DFT results

| compound | functional | remark | thermochemical threshold energy at 0 K [eV] |
|---|---|---|---|
| gas-phase ion-pair formation e⁻ + BCl2(NEt2) → BCl(NEt2)⁺ + Cl⁻ + e⁻ | ωB97M-V//ωB97X-D3(BJ) | not checked against measurements | 7.67 |
| dipolar dissociation (DD) channel e⁻ + ZrFCl3 → Cl⁻ + [ZrFCl2]⁺ + e⁻ (gas phase) | PBE0-D3(BJ)//ωB97X-D3(BJ) | not checked against measurements | 9.26 |